First-principles data

crystal, symmetry, case, functional, result
HfCo2Ga, Fm-3m, -, BEEF-vdW, D(E) averaged from about 0.2 eV below to about 0.2 eV above E_F 0.373 states/eV per atom; mean magnitude of the group velocity on the Fermi surface 3.869 10⁵ m/s; spin polarization around the Fermi energy 85.41 %; maximum site-projected spin moment 0.616 Bohr magnetons
blue gold (AuIn₂), -, +1% biaxial strain in the (110) plane, AM05, D(E) averaged from about 0.2 eV below to about 0.2 eV above E_F 0.350 states/eV per atom; mean magnitude of the group velocity on the Fermi surface 11.44 10⁵ m/s
cubic ZnZr₃, Pm3̄n, -, WC, D(E) averaged from about 0.2 eV below to about 0.2 eV above E_F 0.919 states/eV per atom
tetragonal LaPtSi, I4₁md, -1.5% biaxial strain in the (001) plane, r²SCAN, D(E) averaged from about 0.2 eV below to about 0.2 eV above E_F 0.561 states/eV per atom; ⟨σ_∥⟩ (tension positive) -2.401 GPa
cubic Ge₄Mn, Im3̄m, -, LDA, D(E) averaged from about 0.2 eV below to about 0.2 eV above E_F 0.730 states/eV per atom; spin polarization around the Fermi energy 3.16 %; maximum site-projected spin moment 1.878 Bohr magnetons
tetragonal CrHf₂In, P4/mmm, +0.8% uniaxial strain along [100], HSE, D(E) averaged from about 0.2 eV below to about 0.2 eV above E_F 0.365 states/eV per atom; mean magnitude of the group velocity on the Fermi surface 4.591 10⁵ m/s; strain energy E_s 0.680 meV per atom; uniaxial stress σ (positive in tension) 1.382 GPa
Cu3Au-type Pt₃Ti, -, -1% uniaxial strain along [111], GGA-PBEsol, D(E) averaged from about 0.2 eV below to about 0.2 eV above E_F 0.423 states/eV per atom; mean magnitude of the group velocity on the Fermi surface 2.576 10⁵ m/s; strain energy E_s 1.845 meV per atom; uniaxial stress σ (positive in tension) -4.008 GPa
MnP-type PdSi, Pnma, -1% biaxial strain in the (001) plane, TM, D(E) averaged from about 0.2 eV below to about 0.2 eV above E_F 0.295 states/eV per atom; strain energy E_s 1.872 meV per atom; ⟨σ_∥⟩ (tension positive) -2.169 GPa
tetragonal CdLaMg₄, P4/mmm, -, GGA-PBEsol, D(E) averaged from about 0.2 eV below to about 0.2 eV above E_F 0.511 states/eV per atom
orthorhombic Au₈NbTa, Cmmm, -, HSE, D(E) averaged from about 0.2 eV below to about 0.2 eV above E_F 0.353 states/eV per atom
orthorhombic Ag₂AuBaMg, Imm2, -, HSE, D(E) averaged from about 0.2 eV below to about 0.2 eV above E_F 0.374 states/eV per atom
tetragonal CuHf₂, P4/mmm, -, LDA+SOC, D(E) averaged from about 0.2 eV below to about 0.2 eV above E_F 1.001 states/eV per atom
B2 MnNi, -, "+4.5% uniaxial strain along [001], other dimensions held", r2SCAN+SOC, D(E) averaged from about 0.2 eV below to about 0.2 eV above E_F 0.438 states/eV per atom; maximum site-projected spin moment 3.884 Bohr magnetons; maximum absolute local orbital moment 0.049 Bohr magnetons
Zr2PdNi3In2, P-4m2, -, LAK, D(E) averaged from about 0.2 eV below to about 0.2 eV above E_F 0.714 states/eV per atom
LiZrBi, P4/nmm, on the lattice of ScZrBi, GGA-PBEsol, D(E) averaged from about 0.2 eV below to about 0.2 eV above E_F 1.036 states/eV per atom
trigonal Al₂LaSiSn, P3m1, -, HSE, D(E) averaged from about 0.2 eV below to about 0.2 eV above E_F 0.335 states/eV per atom